[HISS] fluorine incorporated in place of oxygen in an amorphous In-Ga-O network (In-to-Ga ratio of 1 to 5), at an O site originally bonded to Ga at 1.82 Å, Ga at 1.85 Å, In at 2.13 Å (remark: a learned potential made the glass; not checked against measurements; one site in one model; includes a lasting rearrangement of the glass): (−/+) CTL below the CBM = -0.09 eV
[HSE06] an O vacancy in amorphous InGaZnO4 (cooled at 3 K/ps), 168-atom sample no. 1 (remark: a learned potential made the glass; not checked against measurements; the RPA puts such levels lower in energy; corrected for the glass's own relaxation): CTL (+2/0) depth from the CBM, most stable site at each charge = -0.24 eV
[HSE06] molecule of O2 occupying an interstice of the amorphous In2O3 network, at a site beside a void where it rests at charge 0 as a triplet O2 molecule, with O bonded to In at 2.50 Å, and O bonded to no metal (remark: a learned potential made the glass; not checked against measurements, and a related check on crystals missed; one site in one model; includes a lasting rearrangement of the glass): (2−/0) CTL below the CBM = 0.60 eV, (2−/−) CTL below the CBM = 0.15 eV
[r2SCAN] a-InGaZnO (In:Ga:Zn = 10:1:1) with one O atom replaced by N, at an O site originally bonded to Ga at 1.84 Å, Ga at 1.86 Å, Zn at 1.94 Å (remark: a learned potential made the glass; not checked against measurements, and a related check on crystals missed; the RPA puts such levels lower in energy; one site in one model; includes a lasting rearrangement of the glass): (−/+) CTL below the CBM = -0.15 eV
[r2SCAN] substitutional F at the O site in amorphous Ga2O3, at an O site originally bonded to Ga at 1.86 Å, Ga at 1.89 Å, Ga at 1.96 Å (remark: a learned potential made the glass; not checked against measurements; one site in one model; includes a lasting rearrangement of the glass): (−/+) CTL below the CBM = -0.30 eV
[r2SCAN+rVV10 + spin-orbit coupling] C_B–H_ad complex in free-standing monolayer h-BN (remark: one charge is never the lowest in HSE06 (negative U); the conduction band edge is a weakly bound state; such values missed their lab check): (0/+) CTL below the CBM = 6.21 eV
[r2SCAN] defect of charge +2 consisting of holes self-trapped as a peroxide in an amorphous oxide of indium, gallium and zinc in the atomic ratio 1:1:2, on atoms within a few Å of an O site at the top of the valence band, originally bonded to Zn at 1.93 Å, In at 2.13 Å, Zn at 2.15 Å, In at 2.45 Å (remark: a learned potential made the glass; not checked against measurements, and a related check on crystals missed; one site in one model; includes a lasting rearrangement of the glass; the holes would rather be in the valence band): (0/2+) CTL below the CBM = 1.78 eV, (0/2+) CTL above the VBM = -0.41 eV
[HISS] nitrogen incorporated in place of oxygen in an amorphous In-Ga-O network (In-to-Ga ratio of 1 to 1), at an O site originally bonded to Ga at 1.90 Å, Ga at 1.92 Å, In at 2.24 Å (remark: a learned potential made the glass; not checked against measurements, and a related check on crystals missed; one site in one model; may include the glass's own relaxation; includes a lasting rearrangement of the glass): (−/+) CTL below the CBM = 1.00 eV, (−/+) CTL above the VBM = 2.61 eV
[HSE06 (relaxed in HSE06)] V_O in a-In-Ga-Zn-O (In:Ga:Zn = 1:1:4), 156-atom sample no. 5 (remark: a learned potential made the glass; not checked against measurements; the RPA puts such levels lower in energy; corrected for the glass's own relaxation): CTL (+2/0) depth from the CBM, most stable site at each charge = -0.09 eV
[HSE06] O vacancy that has trapped two H in amorphous In–Zn oxide of composition In:Zn = 1:3, mean over sites (remark: a learned potential made the glass; not checked against measurements; the RPA puts such levels lower in energy): (0/2+) CTL below the CBM = -0.80 eV, Ec − E(+2/0), both charge states taken after any downhill hop = -0.73 eV
[HISS] fluorine incorporated in place of oxygen in an amorphous Ga-Zn-O network (Ga-to-Zn ratio of 1 to 5), at an O site originally bonded to Ga at 1.81 Å, Zn at 1.86 Å, Zn at 1.92 Å (remark: a learned potential made the glass; not checked against measurements; one site in one model; the ion has left its site, so it's more like an interstitial near a neutral vacancy): (−/+) CTL below the CBM = -0.10 eV
[HSE06 (relaxed in HSE06)] O_i in a-In-Zn-O (In:Zn = 5:1), at a site where it rests at charge 0 as a peroxide ion, with O bonded to In at 2.31 Å, In at 2.36 Å, In at 2.42 Å, and O bonded to Zn at 2.06 Å, In at 2.20 Å, In at 2.39 Å (remark: a learned potential made the glass; not checked against measurements, and a related check on crystals missed; one site in one model; a lower form of another sort isn't counted): (−/0) CTL below the CBM = -0.30 eV, (2−/−) CTL below the CBM = 1.00 eV, (−/0) CTL above the VBM = 2.42 eV, (2−/−) CTL above the VBM = 1.12 eV